DFT results

## Zr2SiGeO8 in No. 119
PBEsol results
Hill-averaged shear modulus GH: 92.11 GPa
Hill-averaged Young's modulus: 241.4 GPa
C11: 377.2 GPa
C12: 76.14 GPa
C13: 145.6 GPa

## Ni6CoSi7 in No. 123
MACE-MPA-0 (machine-learned potential) results
Hill-averaged shear modulus GH: 20.79 GPa
Hill-averaged Young's modulus: 60.02 GPa
C11: 195.4 GPa
C12: 184.6 GPa
C13: 172.9 GPa
C33: 174.9 GPa

## Co5Cu2Al7 in No. 123
MACE-MPA-0 (machine-learned potential) results
Hill-averaged shear modulus GH: 85.54 GPa
Hill-averaged Young's modulus: 219.7 GPa
C11: 256.2 GPa
C12: 123.4 GPa
C13: 137.9 GPa
C33: 219.6 GPa

## SrBiFeSnO6 in No. 146, lattice fixed to that of SrBiFeTiO6
PBEsol results
Hill-averaged shear modulus GH: 65.94 GPa
Hill-averaged Young's modulus: 176.1 GPa
C11: 294.6 GPa
C12: 177.2 GPa
C13: 116.5 GPa
C33: 230.2 GPa

## LiVPtCd in No. 216
PBEsol results
Hill-averaged shear modulus GH: 49.27 GPa
Hill-averaged Young's modulus: 132.6 GPa
C11: 178.0 GPa
C12: 125.5 GPa
C44: 75.04 GPa

## Ta2RuPt in No. 65
SevenNet-0 (machine-learned potential) results
Hill-averaged shear modulus GH: 30.37 GPa
Hill-averaged Young's modulus: 85.92 GPa
highest Gamma-point phonon wavenumber of the calculated cell: 141.5 cm^-1
Poisson's ratio (Hill): 0.415
longitudinal wave speed cL in a polycrystal: 3.531 km/s
vt (polycrystal): 1.349 km/s

## KLuTe2 in No. 194
MACE-MPA-0 (machine-learned potential) results
Hill-averaged shear modulus GH: 15.22 GPa
Hill-averaged Young's modulus: 38.18 GPa
C11: 50.24 GPa
C12: 15.61 GPa
C13: 14.71 GPa
C33: 43.06 GPa

## BaPb in No. 2, lattice fixed to that of BaGa
SevenNet-0 (machine-learned potential) results
Hill-averaged shear modulus GH: 11.57 GPa
Hill-averaged Young's modulus: 31.95 GPa
Poisson's ratio (Hill): 0.381
longitudinal wave speed cL in a polycrystal: 2.702 km/s
vt (polycrystal): 1.187 km/s
Debye characteristic temperature from elastic data: 122.2 K

## CaIrCoSi2 in No. 5
MACE-MPA-0 (machine-learned potential) results
Hill-averaged shear modulus GH: 63.44 GPa
Hill-averaged Young's modulus: 160.9 GPa
highest Gamma-point phonon wavenumber of the calculated cell: 373.8 cm^-1
total energy with respect to the I-4m2-ordered phase: 4.620 meV atom⁻¹
Poisson's ratio (Hill): 0.268
longitudinal wave speed cL in a polycrystal: 5.272 km/s

## Ta2CoIrSi2 in No. 115
SevenNet-0 (machine-learned potential) results
Hill-averaged shear modulus GH: 30.74 GPa
Hill-averaged Young's modulus: 87.72 GPa
C11: 222.4 GPa
C12: 187.0 GPa
C13: 178.1 GPa
C33: 269.6 GPa

## In2GaAlO6 in No. 8
SevenNet-0 (machine-learned potential) results
Hill-averaged shear modulus GH: 35.91 GPa
Hill-averaged Young's modulus: 96.91 GPa
Poisson's ratio (Hill): 0.349
longitudinal wave speed cL in a polycrystal: 5.222 km/s
vt (polycrystal): 2.512 km/s
Debye characteristic temperature from elastic data: 364.0 K

## Li3Sn in No. 225
PET-MAD-S 1.6 (machine-learned potential) results
Hill-averaged shear modulus GH: 16.63 GPa
Hill-averaged Young's modulus: 42.03 GPa
C11: 36.52 GPa
C12: 26.17 GPa
C44: 34.39 GPa
Poisson's ratio (Hill): 0.264

## Ta3VMoC5 in No. 8
PET-OMat-S (machine-learned potential) results
Hill-averaged shear modulus GH: 176.8 GPa
Hill-averaged Young's modulus: 445.1 GPa
Poisson's ratio (Hill): 0.259
longitudinal wave speed cL in a polycrystal: 6.838 km/s
vt (polycrystal): 3.900 km/s
Debye characteristic temperature from elastic data: 585.4 K

## Y3TiN in Pm-3m
PET-OMat-S (machine-learned potential) results
Hill-averaged shear modulus GH: 42.23 GPa
Hill-averaged Young's modulus: 106.1 GPa
C11: 121.2 GPa
C12: 48.42 GPa
C44: 46.65 GPa
Poisson's ratio (Hill): 0.257

## MgSc2SiO6 in No. 148
MACE-MPA-0 (machine-learned potential) results
Hill-averaged shear modulus GH: 91.44 GPa
Hill-averaged Young's modulus: 225.8 GPa
C11: 320.2 GPa
C12: 117.1 GPa
C13: 41.33 GPa
C33: 260.6 GPa

## AgZnBi in No. 12
PET-OMat-S (machine-learned potential) results
Hill-averaged shear modulus GH: 14.62 GPa
Hill-averaged Young's modulus: 40.20 GPa
Poisson's ratio (Hill): 0.375
longitudinal wave speed cL in a polycrystal: 2.827 km/s
vt (polycrystal): 1.265 km/s
Debye characteristic temperature from elastic data: 149.0 K

## Al2B2PAs3 in No. 8
PET-OMat-S (machine-learned potential) results
Hill-averaged shear modulus GH: 55.71 GPa
Hill-averaged Young's modulus: 139.4 GPa
Poisson's ratio (Hill): 0.251
empirically estimated Vickers hardness: 8.413 GPa
longitudinal wave speed cL in a polycrystal: 6.600 km/s
vt (polycrystal): 3.804 km/s

## TaNi5 in No. 189
SevenNet-l3i5 (machine-learned potential) results
Hill-averaged shear modulus GH: 55.74 GPa
Hill-averaged Young's modulus: 152.9 GPa
C11: 283.4 GPa
C12: 183.7 GPa
C13: 139.1 GPa
C33: 293.9 GPa

## Mo5Cr3 in No. 123
PET-OMat-S (machine-learned potential) results
Hill-averaged shear modulus GH: 99.13 GPa
Hill-averaged Young's modulus: 260.7 GPa
C11: 409.1 GPa
C12: 140.1 GPa
C13: 149.8 GPa
C33: 415.6 GPa

## RbNiO6I in No. 149, lattice fixed to that of KNiO6I
PBEsol results
Hill-averaged shear modulus GH: 35.49 GPa
Hill-averaged Young's modulus: 92.32 GPa
C11: 183.8 GPa
C12: 80.51 GPa
C13: 41.06 GPa

## Mg2HgS2Te in No. 44
PBEsol results
Hill-averaged shear modulus GH: 15.18 GPa
Hill-averaged Young's modulus: 41.31 GPa
Poisson's ratio (Hill): 0.361
longitudinal wave speed cL in a polycrystal: 3.878 km/s
vt (polycrystal): 1.810 km/s

## MgHgPb2As4 in I-4
WC results
Hill-averaged shear modulus GH: 16.17 GPa
Hill-averaged Young's modulus: 43.35 GPa
C11: 57.38 GPa
C12: 40.19 GPa
C13: 38.13 GPa
C33: 60.24 GPa

## CuNi2IO6 in No. 146
PET-OMat-S (machine-learned potential) results
Hill-averaged shear modulus GH: 35.28 GPa
Hill-averaged Young's modulus: 97.67 GPa
C11: 225.2 GPa
C12: 118.3 GPa
C13: 94.52 GPa
C33: 206.3 GPa

## ZrSiS4 in I41/a
SevenNet-l3i5 (machine-learned potential) results
Hill-averaged shear modulus GH: 30.82 GPa
Hill-averaged Young's modulus: 82.62 GPa
C11: 162.5 GPa
C12: 63.76 GPa
C13: 59.21 GPa
C33: 105.5 GPa